Computed values

SnGe2S2O4 in P1 | PBEsol | electron band mass: 0.32 m_0
Hf2SSe3 in No. 164 | r2SCAN+D3(BJ) | electron band mass: 0.48 m_0
AlIn3S6 in No. 146 | PBEsol | electron band mass: 0.10 m_0
W2MoS3Se3 in No. 8 | PBE+D3(BJ) (remark: doubtful) | electron band mass: 0.55 m_0
LuGaO3 in C2/m | PBEsol | electron band mass: 0.34 m_0
In4Te3S in No. 6 | RPBE (remark: doubtful: the gap is so narrow that the bands may be inverted) | electron band mass: 0.13 m_0
CrSiTe3 in No. 148, isolated sheet, 2 ML | r²SCAN | electron band mass: 0.35 m_0
MoSeTe in P-3m1, sheet, 1 layer | PBEsol | electron band mass: 0.58 m_0
Sn2PbO4 in P42/mbc | PBEsol (remark: doubtful: the gap is so narrow that the bands may be inverted) | electron band mass: 0.23 m_0
Zn6Ga2AlBN8 in No. 1 | LDA | electron band mass: 0.26 m_0
Ge4STeSe2 in No. 6 | LDA | electron band mass: 0.22 m_0
Zn3SiGe2N6 in No. 12 | PBEsol (remark: doubtful) | electron band mass: 0.40 m_0
ScInGa2Al4O12 in P1 | PBE | electron band mass: 0.34 m_0
Ge2CO2 in No. 119, isolated sheet, layer number N = 1 | LAK | electron band mass: 0.34 m_0
FeC2N2Te2 in No. 12, isolated sheet, layer number N = 1 | LDA (remark: doubtful) | electron band mass: 0.65 m_0
WS2 in No. 194 | PBE | electron band mass: 0.50 m_0
Mo2WO9 in No. 164 | r²SCAN (remark: doubtful) | electron band mass: 0.23 m_0
BaPbSr2Sn4O12 in I4/mmm | mBJ | electron band mass: 0.26 m_0
LaLuY2O6 in No. 8 | r²SCAN (remark: doubtful) | electron band mass: 1.45 m_0
Cs2MnH6 in No. 225 | PBEsol | electron band mass: 2.80 m_0
Al3SbAs2 in No. 36 | PBEsol (remark: doubtful) | electron band mass: 0.30 m_0
Sn2GeSi2CN8 in No. 6 | LDA | electron band mass: 0.45 m_0
Janus SnSSe in P3m1, sheet, 1 layer | r2SCAN+rVV10 | electron band mass: 0.34 m_0
La2HfZrO7 in No. 74 | PBEsol (remark: doubtful) | electron band mass: 0.94 m_0